At the rev-vdW-DF2 level, SiF2I2 adsorbed on Si-terminated NiSi2(111) (remark: this method missed its lab check on binding energies) shows an adsorption Gibbs free energy ΔG_ads(T, p) at T = 200 °C and p = 10 Pa, harmonic approximation of 0.83 eV, an adsorption Gibbs free energy ΔG_ads(T, p) at T = 300 °C and p = 10 Pa, harmonic approximation of 1.09 eV and an adsorption Gibbs free energy ΔG_ads(T, p) at T = 400 °C and p = 10 Pa, harmonic approximation of 1.35 eV.

At the RPBE//rev-vdW-DF2 level, cyclo[C(C(CH₂)(CH₃))CHCHC(CH₃)CHCH] adsorbate on the (101̄1) surface of ruthenium (remark: the same calculation in rev-vdW-DF2 missed its lab check on binding energies) shows an adsorption Gibbs free energy ΔG_ads(T, p) at T = 200 °C and p = 10 Pa, harmonic approximation of 0.00 eV, an adsorption Gibbs free energy ΔG_ads(T, p) at T = 300 °C and p = 10 Pa, harmonic approximation of 0.33 eV and an adsorption Gibbs free energy ΔG_ads(T, p) at T = 400 °C and p = 10 Pa, harmonic approximation of 0.66 eV.

According to r2SCAN+rVV10//rev-vdW-DF2, CH2NH adsorbed on Mo/N-terminated β-Mo2N(001) (remark: the same calculation in rev-vdW-DF2 missed its lab check on binding energies) has an adsorption Gibbs free energy ΔG_ads(T, p) at T = 200 °C and p = 10 Pa, harmonic approximation of -1.41 eV, an adsorption Gibbs free energy ΔG_ads(T, p) at T = 300 °C and p = 10 Pa, harmonic approximation of -1.13 eV and an adsorption Gibbs free energy ΔG_ads(T, p) at T = 400 °C and p = 10 Pa, harmonic approximation of -0.86 eV.

According to rev-vdW-DF2, Al(N(CH3)2)Cl2 adsorbed on Al-terminated Al3Ti(110) (remark: this method missed its lab check on binding energies) has an adsorption Gibbs free energy ΔG_ads(T, p) at T = 200 °C and p = 10 Pa, harmonic approximation of -1.06 eV, an adsorption Gibbs free energy ΔG_ads(T, p) at T = 300 °C and p = 10 Pa, harmonic approximation of -0.77 eV and an adsorption Gibbs free energy ΔG_ads(T, p) at T = 400 °C and p = 10 Pa, harmonic approximation of -0.49 eV.

At the r2SCAN+rVV10//rev-vdW-DF2 level, Al(CH₃)₃ adspecies on the Al termination of RuAl(100) (remark: the same calculation in rev-vdW-DF2 missed its lab check on binding energies) shows an adsorption Gibbs free energy ΔG_ads(T, p) at T = 200 °C and p = 10 Pa, harmonic approximation of -0.24 eV, an adsorption Gibbs free energy ΔG_ads(T, p) at T = 300 °C and p = 10 Pa, harmonic approximation of 0.05 eV and an adsorption Gibbs free energy ΔG_ads(T, p) at T = 400 °C and p = 10 Pa, harmonic approximation of 0.34 eV.

According to rev-vdW-DF2, the AlF adsorbate on Rh(211) (remark: this method missed its lab check on binding energies) has an adsorption Gibbs free energy ΔG_ads(T, p) at T = 200 °C and p = 10 Pa, harmonic approximation of -2.66 eV, an adsorption Gibbs free energy ΔG_ads(T, p) at T = 300 °C and p = 10 Pa, harmonic approximation of -2.42 eV and an adsorption Gibbs free energy ΔG_ads(T, p) at T = 400 °C and p = 10 Pa, harmonic approximation of -2.19 eV.

According to RPBE//rev-vdW-DF2, Al/Ni-terminated NiAl(110) with adsorbed AlHI₂ (remark: the same calculation in rev-vdW-DF2 missed its lab check on binding energies) has an adsorption Gibbs free energy ΔG_ads(T, p) at T = 200 °C and p = 10 Pa, harmonic approximation of 0.09 eV, an adsorption Gibbs free energy ΔG_ads(T, p) at T = 300 °C and p = 10 Pa, harmonic approximation of 0.36 eV and an adsorption Gibbs free energy ΔG_ads(T, p) at T = 400 °C and p = 10 Pa, harmonic approximation of 0.63 eV.

According to r2SCAN+rVV10//rev-vdW-DF2, the SiH₃CH₃ adsorbate on Cu(111) (remark: the same calculation in rev-vdW-DF2 missed its lab check on binding energies) has an adsorption Gibbs free energy ΔG_ads(T, p) at T = 200 °C and p = 10 Pa, harmonic approximation of 0.36 eV, an adsorption Gibbs free energy ΔG_ads(T, p) at T = 300 °C and p = 10 Pa, harmonic approximation of 0.59 eV and an adsorption Gibbs free energy ΔG_ads(T, p) at T = 400 °C and p = 10 Pa, harmonic approximation of 0.82 eV.